First-principles data

Within r2SCAN+rVV10, a near-interface Ge dangling bond with three Ge back-bonds at GeO₂/Ge(111) (1.0 Å into the Ge from interface 1, total charge 0, reaction: Ge• + H2 → Ge-H + H) (remark: one path at one site in one model; the released atom ends up bonded, not free; may include a change elsewhere in the stack; not checked against measurements) is found to have an apparent reaction barrier measured from the isolated neutral dangling bond and gaseous H₂ of 1.29 eV and a relative energy of the final state (zero: separated neutral dangling bond and H₂ gas molecule) of 0.46 eV.